{"formula": "KHf(CO3)(PO4)", "sg": "P21", "xc": "hybrid DFT (HSE06)", "calculated bandgap energy [eV]": 6.84}
{"formula": "InHf4S8", "sg": "R-3m", "xc": "r2SCAN+rVV10", "bulk modulus [GPa]": 26}
{"formula": "Ti6MnIn2", "sg": "P-62m", "xc": "DFT (r2SCAN)", "avg. spin mag. moment per Mn integration sphere [μ_B]": 2.32}
{"formula": "Cs2ThF6", "sg": "Immm", "xc": "r2SCAN shifted to the HSE06 gap", "real part of the refractive index for E ∥ a at 589 nm": 1.50, "refractive index along the b axis at 589 nm": 1.51, "refractive index at 589 nm for light polarized along c": 1.51, "expt.": "Cs2ThF6 (phase not stated): refractive index 1.506 (at 589 nm, greatest principal value)"}
{"formula": "La2Ag6Zn3", "sg": "P-62m", "xc": "DFT (r2SCAN)", "Drude plasma frequency [eV]": 3.52, "√⟨v_F²⟩ [×10⁵ m/s]": 4.16, "ρ_0λ product [×10⁻¹⁶ Ω m²]": 17.7, "ħω_p,min [eV]": 2.93, "max. plasma freq. [eV]": 4.46, "ρ × λ (best axis) [×10⁻¹⁶ Ω m²]": 11.3}
{"formula": "Li2InRhO4", "sg": "P2/m", "xc": "DFT (r2SCAN)", "calculated bandgap energy [eV]": 1.69}
{"formula": "CuCmOTe", "sg": "P4/nmm", "xc": "DFT (r2SCAN)", "mean net atomic charge of Cu from Bader analysis [e]": 0.23, "average Bader charge of Cm [e]": 1.97, "mean net atomic charge of O from Bader analysis [e]": -1.34, "mean net atomic charge of Te from Bader analysis [e]": -0.87}
{"formula": "NaCeMnWO6", "sg": "R3m", "xc": "hybrid DFT (HSE06)", "calculated minimum direct band gap [eV]": 2.52}
{"formula": "CsYTiS4", "sg": "P21/m", "xc": "r2SCAN+rVV10 shifted to the HSE06 gap", "direct absorption edge (α = 1 μm⁻¹) [eV]": 3.25, "calculated absorption onset energy minus bandgap [eV]": 0.16, "direct absorption edge (α = 10 μm⁻¹) [eV]": 3.38, "589 nm absorption coefficient due to k-conserving transitions [per μm]": 0.00, "η_max of an ideal 0.5 μm thick solar cell (direct transitions only) [%]": 2.6}
{"formula": "CrRh2Al8", "sg": "Immm", "xc": "DFT (r2SCAN)", "bulk modulus [GPa]": 129}
{"formula": "LaMgRh4", "sg": "F-43m", "xc": "DFT (r2SCAN)", "modulus of elasticity in shear [GPa]": 40.3, "Young modulus [GPa]": 111, "transverse contraction ratio": 0.38, "D_calc [g cm⁻³]": 9.06, "hydrostatic bulk modulus [GPa]": 151, "universal elastic anisotropy (A_U)": 0.47}
{"formula": "FePt8Cu2", "sg": "C2/m", "xc": "DFT (r2SCAN)", "bulk modulus [GPa]": 239}
{"formula": "Sr3TbRhO6", "sg": "R-3c", "xc": "DFT (r2SCAN)", "elastic tensor component C11 [GPa]": 185, "elastic tensor component C12 [GPa]": 76.4, "elastic tensor component C13 [GPa]": 70.8, "elastic tensor component C33 [GPa]": 270, "elastic tensor component C44 [GPa]": 70.0, "elastic tensor component C14 [GPa]": 10.7}
{"formula": "MnSiF6", "sg": "P21/c", "xc": "hybrid DFT (HSE06)", "maximum absolute site-projected moment within Mn spheres [μ_B]": 4.31}
{"formula": "ZnBe2Se3", "sg": "Cc", "xc": "r2SCAN shifted to the HSE06 gap", "long-wavelength index of refraction": 2.40, "clamped-ion dielectric permittivity ε(∞)": 5.75, "n(589 nm)": 2.49, "optical anisotropy Δn in the long-wavelength limit": 0.018, "birefringence (λ = 589 nm)": 0.021, "Abbe number": 20}
{"formula": "Rb2SrCaF6", "sg": "P21/c", "xc": "r2SCAN shifted to the HSE06 gap", "long-wavelength index of refraction": 1.43, "clamped-ion dielectric permittivity ε(∞)": 2.04, "n(589 nm)": 1.44, "optical anisotropy Δn in the long-wavelength limit": 0.001, "birefringence (λ = 589 nm)": 0.001, "Abbe number": 99}
{"formula": "Sr2LaAl2O7", "sg": "I4/mmm", "xc": "DFT (r2SCAN)", "bulk modulus [GPa]": 155}
{"formula": "Ag2CdSiTe3S", "sg": "Cm", "xc": "r2SCAN+rVV10", "bulk modulus [GPa]": 47}
{"formula": "Ag2CdGaF8", "sg": "P2/m", "xc": "DFT (r2SCAN)", "m_e*[010] [m0]": 4.4, "effective electron mass at 3° to the [101] direction [m0]": 17}
{"formula": "Y4Bi2SbAs", "sg": "P2/m", "xc": "r2SCAN+rVV10", "n(Y 4d) per atom summed over filled states": 1.9, "n(Bi 6s) per atom summed over filled states": 1.6, "DOS-weighted average of E − E_F over occupied Bi 6s states [eV]": -10.72, "n(Bi 6p) per atom summed over filled states": 3.9, "DOS-weighted average of E − E_F over occupied Bi 6p states [eV]": -2.14, "n(Sb 5s) per atom summed over filled states": 1.5}
{"formula": "CaCuIn6", "sg": "P4/mmm", "xc": "DFT (r2SCAN)", "formation energy per atom [eV atom⁻¹]": -0.20}
{"formula": "C5H4N4S", "sg": "Ibam", "xc": "r2SCAN+rVV10", "E(VB) − E(VB−1) [eV]": 0.00}
{"formula": "Y2Ti4Si3N3", "sg": "C2/c", "xc": "DFT (r2SCAN)", "n(N 2p) per atom summed over filled states": 4.1, "DOS-weighted average of E − E_F over occupied N 2p states [eV]": -5.06}
{"formula": "H2PoCl6", "sg": "C2/c", "xc": "r2SCAN+rVV10", "V_zz(H) [×10²¹ V/m²]": 2.40, "H-site field-gradient asymmetry parameter": 0.01, "magnitude of e²qQ/h at the H site [MHz]": 0.166, "position of the highest-frequency peak in the hydrogen NQR spectrum [MHz]": 0.125, "V_zz(Po) [×10²¹ V/m²]": 16.2, "Po-site field-gradient asymmetry parameter": 0.67}